Calculated properties

Q: What does r²SCAN give for He at an interstitial site in TiWO₅ [Cc]?
A: The binding energy of a single interstitial He atom is -0.35 eV, the ΔV on adding one He atom is 11.4 Å3 and the He-induced change in net cell magnetic moment (one atom added) is 0.00 μB.